First-principles data

formula & symmetry & case & method & remark & ²⁷Al quadrupolar coupling constant [MHz] & atomic spin population (Voronoi partitioning) [electrons] \\
\hline
wurtzite AlN & P63mc & O on N's site next to Si on Al's site, charge +1, spin 1/2, about Cs symmetry, nucleus: Al with 1 O at 1.82 Å and 3 N at 1.86 to 1.89 Å, 3.35 Å from the atom with the most spin, mean of 2 alike & r2SCAN on HSE06 geometries & this charge is never the stable one & 6.18 & 0.007 \\